r2SCAN meta-GGA run on Rb3CoH6 [Fm-3m], at 3 GPa finished: calculated direct gap Eg,dir = 2.737 eV
PBEsol+D3(BJ) run on beta-acetonitrile (C₂H₃N) [No. 36], under 2 GPa pressure finished: calculated direct gap Eg,dir = 5.863 eV
HSE06 hybrid DFT run on ZrBiLaPbO₆ [No. 146] finished: calculated direct gap Eg,dir = 3.919 eV, median optical transition energy = 8.154 eV
HSE06 hybrid DFT run on ZnHgCd₂S₄ [No. 8] finished: calculated direct gap Eg,dir = 1.717 eV
r2SCAN meta-GGA run on MoV₂O₈ [No. 35], -1% biaxial strain parallel to (010) finished: calculated direct gap Eg,dir = 1.586 eV
LAK run on In₆BSb₇ [No. 146] finished: calculated direct gap Eg,dir = 0.419 eV
revPBE0 run on AgSc₅S₈ [No. 216], +1% equibiaxial strain in (111), other strain components zero finished: calculated direct gap Eg,dir = 3.227 eV
TASK run on SnZnSSe [P3m1], +1% biaxial strain in the (0001) plane finished: calculated direct gap Eg,dir = 1.983 eV
HSE06 hybrid DFT run on ZrHfSe₂Te₂ [No. 164] (remark: doubtful) finished: calculated direct gap Eg,dir = 1.062 eV
HSE06 hybrid DFT run on Mg₂TeO₅ [No. 63] finished: calculated direct gap Eg,dir = 4.150 eV, median optical transition energy = 11.74 eV
HSE06@PBE run on SnGe2Si3N8 [Pm] finished: calculated direct gap Eg,dir = 4.029 eV
HSE06 hybrid DFT run on Al₂CuAsSe₂ [No. 119] finished: calculated direct gap Eg,dir = 1.850 eV, hole eff. mass (directional harmonic avg.) = 0.396 mₑ
HSE06 hybrid DFT run on SnMgO₃ [No. 63] finished: calculated direct gap Eg,dir = 3.791 eV
HSE06 hybrid DFT run on Zr₂N₂O [No. 12] finished: calculated direct gap Eg,dir = 3.163 eV
DFT (PBEsol) run on Cu₆Si₂O₇ [No. 12] finished: calculated direct gap Eg,dir = 0.231 eV
HSE06+D3(BJ) run on Mg₄S₂SeTe [No. 156] finished: calculated direct gap Eg,dir = 2.298 eV
HSE06 hybrid DFT run on Nb₂NaKO₆ [No. 25] finished: calculated direct gap Eg,dir = 3.432 eV
HSE06 hybrid DFT run on CuGePS [No. 160] finished: calculated direct gap Eg,dir = 0.651 eV
DD-RSH-CAM run on chalcopyrite CuBSe₂ finished: calculated direct gap Eg,dir = 2.626 eV
r2SCAN meta-GGA run on Zn₄BeS₃Se₂ [No. 119] finished: calculated direct gap Eg,dir = 2.696 eV
HSE06 hybrid DFT run on CdI₃ [No. 5], +1.6% biaxial strain parallel to (100) finished: calculated direct gap Eg,dir = 2.881 eV, median optical transition energy = 6.299 eV
HSE06 hybrid DFT run on Al₅In₂As₄Sb₃ [No. 160], ε_[0001] = +0.75%, uniaxial finished: calculated direct gap Eg,dir = 0.296 eV
AK13 run on Ba3ZrTi2O9 [Amm2] finished: calculated direct gap Eg,dir = 2.654 eV
HSE06 hybrid DFT run on cristobalite-type GeO₂ [No. 92], ε_[100] = -2%, uniaxial finished: calculated direct gap Eg,dir = 5.571 eV, total energy per atom referenced to zero strain = 1.181 meV per atom, uniaxial stress (+ tensile, − compressive) = -0.886 GPa [expt.: unstrained GeO2 (rutile, P42/mnm): band gap = 4.68 eV]